Q: What does r2SCAN give for B1 HfN?
A: The modulus of elasticity in shear is 166 GPa and the E-modulus is 416 GPa.
In the lab, it shows a shear modulus of 174 GPa (rock salt) and a Young's modulus of 420 GPa (ceramic, 298 K, stoichiometric, porosity unknown).

Task: estimate the r2SCAN result for WMoC (#29).
Answer: modulus of elasticity in shear 167 GPa and E-modulus 428 GPa

Task: estimate the r2SCAN+D4 result for Al4HfS8 (#10).
Answer: modulus of elasticity in shear 22 GPa and E-modulus 55 GPa

Task: estimate the r2SCAN+U result for CsTiO2 (I-42d).
Answer: modulus of elasticity in shear 27 GPa and E-modulus 70 GPa